First-principles data

compound & space group & case & functional & result \\
\hline
Be$_2$ScWS$_3$O$_3$ & P1 & - & DFT (r2SCAN) & lowest optical phonon frequency at Γ (imaginary shown as negative) 100.4 cm^-1 \\
Ca4GaSn & P4/mmm & - & PET-MAD-S 1.6 (machine-learned potential) & lowest optical phonon frequency at Γ (imaginary shown as negative) 70.15 cm^-1 \\
Sr$_2$SeH$_2$ & I4/mmm & - & hybrid DFT (HSE06) & lowest optical phonon frequency at Γ (imaginary shown as negative) 95.52 cm^-1 \\
ZnO (zinc oxide) & P3m1 & biaxial ε$_∥$ = -2.4%, (0001) plane & Tersoff (force field) & lowest optical phonon frequency at Γ (imaginary shown as negative) -69.71 cm^-1 \\
SrMnF$_6$ & R-3m & - & DFT (PBEsol) & lowest optical phonon frequency at Γ (imaginary shown as negative) -29.72 cm^-1 \\
Ni$_3$GaSi$_2$ & P6/mmm & - & DFT (PBEsol) & lowest optical phonon frequency at Γ (imaginary shown as negative) 105.3 cm^-1; phonon-limited in-plane resistivity ρ$_{ab}$ at 300 K 23.02 uOhm cm; c-axis ρ$_e$-ph at 300 K 6.050 uOhm cm; electron-phonon coupling constant λ 0.264; conduction-electron mean free path at 300 K 11.45 nm \\
CGe$_2$Si$_2$ & R3m & - & PET-OMAD-S (machine-learned potential) & lowest optical phonon frequency at Γ (imaginary shown as negative) 46.34 cm^-1 \\
K$_2$TeO$_4$ (potassium tellurate) & I-42m & - & DFT (PBEsol) & lowest optical phonon frequency at Γ (imaginary shown as negative) 68.04 cm^-1; ε$_∞$ (isotropic average) 2.116; static refractive index n(0) averaged over directions 1.454; extraordinary minus ordinary refractive index -0.002 \\
ZrNiAl-type LaPdSn & - & uniaxially strained by +1.5% along [11-20] & CHGNet 0.3.0 (machine-learned potential) & lowest optical phonon frequency at Γ (imaginary shown as negative) 35.85 cm^-1 \\
KLa$_2$FeO$_6$ & R-3 & - & MACE-MPA-0 (machine-learned potential) & lowest optical phonon frequency at Γ (imaginary shown as negative) 106.8 cm^-1 \\
SrNb$_2$O$_6$ (strontium metaniobate) & C2/m & - & DFT (PBEsol) & lowest optical phonon frequency at Γ (imaginary shown as negative) 107.6 cm^-1; ε$_∞$ (isotropic average) 4.170; static refractive index n(0) averaged over directions 2.042 \\
CaInAlSe$_4$ & I-4 & - & PET-OMat-S (machine-learned potential) & lowest optical phonon frequency at Γ (imaginary shown as negative) 56.11 cm^-1 \\